Computed values

Task: estimate the r²SCAN+rVV10 result for a full inhibitor layer of FC6H4NH2 (bound by FC6H4NH2 → C6H5NF* + ½ H2) on bare (110) face of tungsten (1.48 nm² surface unit cell, packing density 2.7 molecules/nm²) (remark: this method missed its lab check on layers' densities and losses).
Answer: average ΔE of reaction per molecule -2.68 eV and reaction energy for refilling the vacancy left by the most weakly bound molecule -2.34 eV

Task: estimate the RPBE//r²SCAN+rVV10 result for a full inhibitor layer of (diethylamino)trimethylsilane (bound by SiMe3(NEt2) → SiC7H18N* + ½ H2) on bare (111) face of copper (1.48 nm² surface unit cell, packing density 1.3 molecules/nm²) (remark: r2SCAN+rVV10 missed its lab check on layers' densities and losses; the full layer is unfavourable at 200 °C and 100 Pa; this layer may not form).
Answer: average ΔE of reaction per molecule 1.63 eV and reaction energy for refilling the vacancy left by the most weakly bound molecule 2.05 eV

Task: estimate the HSE06-D3(BJ)//r²SCAN+rVV10 result for a full inhibitor layer of 1,2-ethanedithiol (bound by ethanedithiol → C2H5S2* + H*, opening a bond of the surface) on amorphous SiO2 with 4.1 OH/nm² (1.45 nm² surface unit cell, packing density 3.4 molecules/nm²) (remark: r2SCAN+rVV10 missed its lab check on layers' densities and losses; one patch of a glass that a learned potential made; sensitive to the site; the slab has a lower form; this layer may not form).
Answer: average ΔE of reaction per molecule -0.56 eV and reaction energy for refilling the vacancy left by the most weakly bound molecule -0.49 eV

Q: What does r²SCAN+rVV10 give for a full inhibitor layer of pinacolborane (bound by HBpin → BC6H12O2* + ½ H2) on bare (0001) face of ruthenium (1.57 nm² surface unit cell, packing density 2.5 molecules/nm²) (remark: this method missed its lab check on layers' densities and losses)?
A: The average ΔE of reaction per molecule is -1.51 eV and the reaction energy for refilling the vacancy left by the most weakly bound molecule is -1.22 eV.

Q: What does r²SCAN+rVV10 give for a full inhibitor layer of chlorotrimethylsilane (bound by SiMe3Cl + H* → SiC3H9* + HCl) on amorphous Al2O3 with 7.2 OH per nm² (1.11 nm² cell, 2.7 molecules per nm²) (remark: this method missed its lab check on layers' densities and losses; one patch of a glass that a learned potential made; the slab has a lower form)?
A: The average ΔE of reaction per molecule is -0.36 eV and the reaction energy for refilling the vacancy left by the most weakly bound molecule is -0.30 eV.

Task: estimate the ωB97M-V//r²SCAN+rVV10 result for a full inhibitor layer of acetylacetone (enol) (bound by Hacac + OH* → C5H7O2* + H2O) on amorphous HfO2 with 6.7 OH per nm² (1.19 nm² cell, 3.3 molecules per nm²) (remark: r2SCAN+rVV10 missed its lab check on layers' densities and losses; one patch of a glass that a learned potential made).
Answer: average ΔE of reaction per molecule -0.73 eV and reaction energy for refilling the vacancy left by the most weakly bound molecule -0.55 eV

Task: estimate the RPBE//r²SCAN+rVV10 result for a full inhibitor layer of ethanethiol (bound by EtSH → C2H5S* + ½ H2) on clean TiN(100) surface (1.78 nm² surface unit cell, packing density 5.0 molecules/nm²) (remark: r2SCAN+rVV10 missed its lab check on layers' densities and losses).
Answer: average ΔE of reaction per molecule -0.21 eV and reaction energy for refilling the vacancy left by the most weakly bound molecule 0.33 eV